Calculated properties

* beta-trisilicon tetranitride, rhenium-on-silicon substitution (Re_Si), net spin 0 μB at charge -1 and 1 μB at charge -2, in a metastable form at charge -2: HISS (remark: one charge is never the lowest (negative U)) mass-weighted displacement ΔQ between the charge states (-1/-2) 3.03 amu^½ Å, largest displacement of an atom between the charge states (-1/-2) 0.20 Å
* beta-gallia, tellurium-on-oxygen substitution (Te_O), on the O site with 3 Ga neighbours at a mean 1.91 Å, net spin 1 μB at charge +1 and 0 μB at charge 0: DD-r2SCAN (remark: one charge is never the lowest (negative U)) mass-weighted displacement ΔQ between the charge states (+1/0) 3.83 amu^½ Å, largest displacement of an atom between the charge states (+1/0) 0.27 Å